First-principles data

1. amorphous InGaZnO4 quenched at 3 K/ps, O atom (bonded to 2 In and 1 Zn; 2.51 Å from the defect) at an O vacancy holding two H (charge +2; as one H on metal and a hydroxyl; the missing O was bonded to 2 In and 1 Zn; nearest metals In at 2.1 Å, Zn at 2.1 Å, In at 2.2 Å, Ga at 2.9 Å and Zn at 3.4 Å): DFT (r2SCAN) (remark: not checked against measurements; a learned potential made the glass; without the cell's charged background, about 0.2 eV higher per unit of positive charge; with the core hole its sign may differ) initial-state O 1s binding-energy shift (relative to its element's mean in the defect-free film) -0.06 eV, initial-state O 1s binding-energy shift (relative to the same atom without the defect) 0.08 eV